{"compound": "WBeB", "space_group": "P63/mmc", "system": "elements: B and Be", "method": "r²SCAN", "formation energy E_f of the most favorable B–Be swap defect [eV]": 0.49}
{"compound": "SrTiO5Te", "space_group": "P-1", "method": "r²SCAN", "average volume per atom [A^3/atom]": 14.7}
{"compound": "Sc2Be2CO3", "space_group": "P2_1", "method": "r²SCAN", "formation enthalpy [eV/atom]": -2.43}
{"compound": "LiGaO2 (lithium metagallate)", "space_group": "I-42d", "experiment": "LiGaO2 (Pna21): band gap 5.2 eV", "method": "HSE", "calculated VBM–CBM gap [eV]": 5.11}
{"compound": "Pt3Ir3Zr2", "space_group": "Pmmm", "method": "GGA-PBEsol", "formation enthalpy [eV/atom]": -0.89}
{"compound": "VPd6Sb", "space_group": "Fm-3m", "system": "(110) surface", "method": "r²SCAN", "surface energy [J/m2]": 1.61}
{"compound": "MnAgSbO4F2", "space_group": "P-1", "method": "r2SCAN+U+rVV10", "formation enthalpy [eV/atom]": -1.70}
{"compound": "MoGa2B", "space_group": "Cmcm", "method": "r²SCAN", "formation enthalpy [eV/atom]": -0.22}
{"compound": "Sn2Nb2Zr3Si", "space_group": "Fmm2", "method": "r²SCAN", "magnetic moment per atom [Bohr magnetons per atom]": 0.00}
{"compound": "Mo3In2N6", "space_group": "P6_3/mcm", "method": "r²SCAN", "crystallographic density Dx [g/cm^3]": 7.98, "atomization energy per atom [eV/atom]": 4.91, "electronic DOS g(EF) [per eV per atom]": 0.055}
{"compound": "BaCO3 (barium carbonate)", "space_group": "P-6c2", "system": "(10-13) facet", "method": "r²SCAN", "surface energy [J/m2]": 0.21}
{"compound": "Ca9Li10B48Te2F10", "space_group": "P4/mmm", "system": "no spin", "method": "r2SCAN+rVV10", "average volume per atom [A^3/atom]": 10.7}
{"compound": "Bi2ZnBa2", "space_group": "Pmmn", "system": "no spin", "method": "r²SCAN", "crystallographic density Dx [g/cm^3]": 6.55, "atomization energy per atom [eV/atom]": 2.94, "electronic DOS g(EF) [per eV per atom]": 0.026}
{"compound": "Mn4V4C", "space_group": "P4/mmm", "method": "r²SCAN", "formation enthalpy [eV/atom]": -0.26}
{"compound": "V4KS8", "space_group": "P-6m2", "system": "double counting: fixed, bands: pbesol, kelvin: 600", "method": "PBEsol+DMFT at 600 K with a fixed double counting", "magnetic-ion contribution to the states at the poorer edge of the DMFT gap (0 if there is no gap or a wide band sets it) [%]": 0.00}
{"compound": "Ti2Fe2O7", "space_group": "Cc", "method": "r2SCAN+U", "magnetic moment per atom [Bohr magnetons per atom]": 0.00}
{"compound": "SbO5As", "space_group": "P2_12_12_1", "method": "r²SCAN", "bulk modulus K [GPa]": 67}
{"compound": "As2TeS2", "space_group": "Cc", "method": "optB86b-vdW", "crystallographic density Dx [g/cm^3]": 4.12, "signed distance to the hull of all other phases (positive above) [meV per atom]": 69}
{"compound": "RhCo3Si2", "space_group": "P2_1/m", "system": "no spin", "method": "r²SCAN", "average volume per atom [A^3/atom]": 11.0}
{"compound": "AgMnFeO4", "space_group": "P2/c", "method": "r2SCANh", "max. atomic moment [μ_B]": 3.97, "saturation magnetisation μ_0M_s [T]": 0.26, "lowest energy among non-FM spin configurations, referenced to FM [meV per magnetic atom]": -26}
{"compound": "CaNdCo3", "space_group": "Cmc21", "method": "r²SCAN", "remark": "4f moments left out", "max. atomic moment [μ_B]": 1.69, "saturation magnetisation μ_0M_s [T]": 0.00, "Fermi-level spin polarization magnitude [%]": 0.00, "lowest energy among non-FM spin configurations, referenced to FM [meV per magnetic atom]": -41.1}
{"compound": "Ni4Sr9Na2O18", "space_group": "P321", "method": "r²SCAN", "bulk modulus K [GPa]": 108}
{"compound": "Li2Si2O5·10H2O", "space_group": "Cc", "method": "r2SCAN+rVV10", "formation enthalpy [eV/atom]": -1.46}
{"compound": "Mn2ScLuSi2", "space_group": "P2_1/c", "method": "r²SCAN", "formation enthalpy [eV/atom]": -0.66}
{"compound": "Sb2SiS5", "space_group": "P-1", "method": "r2SCAN+rVV10", "formation enthalpy [eV/atom]": -0.43}
{"compound": "GaCu3O6", "space_group": "Pna2_1", "method": "r²SCAN", "magnetic moment per atom [Bohr magnetons per atom]": 0.20}
{"compound": "CrSrSb", "space_group": "P4/nmm", "system": "couplings: orders-hse06, transition: Néel, kelvin: 300", "method": "HSE06 fit to orders, Monte Carlo", "remark": "classical, and 799 K with the quantum factor", "T_N from exchange constants fitted to HSE06 energies of spin configurations [K]": 571}
{"compound": "Cs2PtHg", "space_group": "Cmcm", "method": "r²SCAN", "crystallographic density Dx [g/cm^3]": 7.49, "atomization energy per atom [eV/atom]": 2.04, "electronic DOS g(EF) [per eV per atom]": 0.197}
{"compound": "ScAuS2", "space_group": "R-3m", "method": "r2SCAN+rVV10", "average volume per atom [A^3/atom]": 22.4}
{"compound": "ErH6B", "space_group": "Pban", "method": "PET-OMat, harmonic, on a structure that the potential relaxed and DFT didn't", "frequency of the softest zone-centre optic mode with a machine-learning interatomic potential (negative when imaginary) [1/cm]": 45, "MLIP highest zone-center phonon frequency without the non-analytical correction [1/cm]": 2374, "lowest cell-doubling zone-boundary phonon frequency (MLIP, imaginary modes shown as negative) [1/cm]": 30, "MLIP minimum phonon frequency ω_min (negative if imaginary, otherwise 0) [1/cm]": 0, "highest phonon frequency from a machine-learned interatomic potential [1/cm]": 2382, "first moment of the normalised phonon DOS from a machine-learned potential [1/cm]": 976}
{"compound": "WCr2Se5", "space_group": "C2/m", "method": "r2SCAN+rVV10", "crystallographic density Dx [g/cm^3]": 7.02, "signed distance to the hull of all other phases (positive above) [meV per atom]": 96, "atomization energy per atom [eV/atom]": 4.33, "electronic DOS g(EF) [per eV per atom]": 0.25}
{"compound": "Pt2O3 (diplatinum trioxide)", "space_group": "P2/m", "method": "r²SCAN", "magnetic moment per atom [Bohr magnetons per atom]": 0.00}